Ag2B2Te2SSe in C2 by r2SCAN → calculated energy band gap 1.16 eV
MgAl2SnO6 in R3, +1% biaxial strain in the (0001) plane by TASK → calculated energy band gap 4.93 eV
orthorhombic Cu₃SeF₂ in Immm, no. 71 by r2SCAN → D_calc 6.249 g/cc, mean nearest-neighbour (NN) spacing 2.157 Å, unit-cell parameter a 3.258 Å, lattice parameter b 4.579 Å, cell length c 10.96 Å, average nearest-neighbor distance at the 6-coordinate Cu site 2.420 Å
monoclinic Mg₂Pt in C2/c, no. 15 by r2SCAN → EPC constant λ 0.251, mean free path of electrons at room temperature 17.31 nm
LiIrTe2 in P-3m1 by PET-OMAD-S (machine-learned potential) → average volume per atom 21.0 Å³/atom
ScAlN2 in P-4m2, +2% biaxial strain in the (001) plane, other dimensions held by LC-ωPBE → calculated energy band gap 8.51 eV
orthorhombic magnesium orthostannate in Cmc2₁, no. 36 by r2SCAN+D3(BJ) (remark: doubtful: it includes the strain energy of another functional's geometry) → E_form -2.48 eV atom⁻¹
Nb2PdSi2 in Immm, +0.75% uniaxial strain along [100] by HSE06 → near-Fermi-level density of states (DOS, window half-width ≈ 0.2 eV) 0.223 states/eV per atom, strain energy 0.636 meV per atom, uniaxial stress σ (positive in tension) 1.838 GPa
orthorhombic Ge₂Sn₂Si₃C in Amm2, no. 38 by PBEsol → E_form 0.33 eV atom⁻¹
monoclinic MgCd₂HgS₄ in Pm, no. 6 by PBEsol → CBM effective mass 0.14 m_0
tetragonal WPd₂In in P4/mmm, no. 123 by PET-MAD-S 1.6 (machine-learned potential) → average volume per atom 16.1 Å³/atom
tetragonal LaNiSi in I4₁md, no. 109 by r2SCAN+rVV10 → average volume per atom 20.2 Å³/atom
tetragonal In₂Al₂PAs₃ in P4̄m2, no. 115, +2% biaxial strain in the (110) plane, other dimensions held by HSE06 (remark: without LO-TO splitting) → top zone-centre optical mode 365 cm-1
orthorhombic ordered Mg₀.₇₅Zn₀.₂₅O in Pmmm, no. 47, +1.2% biaxial strain in the (001) plane by PBEsol+D3(BJ) → calculated energy band gap 2.89 eV
tetragonal MgPt₄PdSb in P4/mmm, no. 123 by r2SCAN → resistivity ρ at 300 K 10.2 μΩ cm
L10 ZnPt by MACE-MPA-0 (machine-learned potential) → E_form -0.57 eV atom⁻¹
Sr3SSe2 in P-3m1, +1% uniaxial strain along [1-100] by LAK → average volume per atom 30.5 Å³/atom
tetragonal AuMg₂AlTe₄ in I4̄2m, no. 121, at 1.5 GPa by PBEsol → unit-cell parameter a 6.255 Å, cell length c 12.41 Å, D_calc 5.356 g/cc, mean nearest-neighbour (NN) spacing 2.654 Å, average nearest-neighbor distance at the 4-coordinate Au site 2.716 Å
rhombohedral BiSbIn₂O₆ in R3, no. 146 by LDA (remark: doubtful: it includes the strain energy of another functional's geometry) → formation energy referenced to the R3c phases of BiInO₃ and SbInO₃ 7.167 meV per atom
Li4SrAs2 in R-3m by r2SCANh → calculated minimum direct band gap 2.493 eV
PbHg3TeSe3 in Cm, on the lattice of CdHg3TeSe3 by r2SCAN → mean nearest-neighbour (NN) spacing 2.653 Å, average nearest-neighbor distance at the 4-coordinate Pb site 3.048 Å
tetragonal Ba₂MgF₆ in I4/mmm, no. 139, -0.75% biaxial strain in the (001) plane by PBEsol → static dielectric constant κ 15.3
HfPdAgGa in F-43m by r2SCAN → lowest zone-center optical phonon frequency (negative if imaginary) 104.5 cm-1
BeCdO2 in I-42d, at 6 GPa by QSGW → calculated energy band gap 4.15 eV
Cs2CaCd2S4 in C2/m, on the lattice of Cs2CaCd2Se4 by HSE06 → calculated minimum direct band gap 2.801 eV
orthorhombic CdPtSn₂O₆ in Cmmm, no. 65, +1.5% uniaxial strain along [001], other dimensions held by HSE06 → strain energy 2.630 meV per atom, uniaxial stress σ (positive in tension) 4.464 GPa
CaZn7O8 in P3m1, +1.5% biaxial strain in the (10-10) plane by PBEsol → strain energy 2.696 meV per atom, mean in-plane stress (negative in compression) 2.360 GPa
hexagonal YAg₂Al in P6₃/mmc, no. 194 by r2SCAN → D_calc 6.740 g/cc, mean nearest-neighbour (NN) spacing 2.809 Å, unit-cell parameter a 4.558 Å, cell length c 9.082 Å, average nearest-neighbor distance at the 11-coordinate Ag site 2.953 Å
LaSrMgIn in F-43m by BEEF-vdW → average volume per atom 33.0 Å³/atom
PdTe3Se2 in P2/m by SCAN → near-Fermi-level density of states (DOS, window half-width ≈ 0.4 eV) 0.376 states/eV per atom
rhombohedral Nb₂AuC in R3̄m, no. 166 by MACE-MPA-0 (machine-learned potential) → lowest zone-center optical phonon frequency (negative if imaginary) 68.78 cm-1
monoclinic Ag₂Ga₂SeSTe₂ in C2, no. 5, +0.5% biaxial strain in the (001) plane by LDA → calculated minimum direct band gap 0.418 eV